PBEsol ΔSCF on r²SCAN+rVV10 geometries run on pristine NiAl (110) facet, surface Ni atom (bonded to 6 Al and 4 Ni, and to Ga of the adsorbate; 0.2 Å below the adsorbate-free surface's top heavy atom) beside intact adsorbed GaCl3, at a coverage of 1.08/nm² (remark: its lab check passed, but had no case like this; at best metastable, as a reacted form is lower) finished: core-level Ni 2p3/2 binding energy (from the Fermi level, calibrated to one measured line) = 853.12 eV, core-level Ni 2p3/2 binding-energy shift (relative to the substrate's own line) = 0.25 eV
RPBE ΔSCF on r²SCAN+rVV10 geometries run on NiSi(010) (clean surface, Pnma indexing, b = shortest axis), surface Ni atom (bonded to 4 Si, and to Cl and Mo of the adsorbate; 0.4 Å above the adsorbate-free surface's top heavy atom) beside intact adsorbed MoO2Cl2, at a coverage of 0.89/nm² (remark: its lab check passed, but had no case like this; the thin slab distorts; the surface is metastable, as it has a lower form; its calibration, in a metal, may not carry over) finished: core-level Ni 2p3/2 binding energy (from the Fermi level, calibrated to one measured line) = 852.87 eV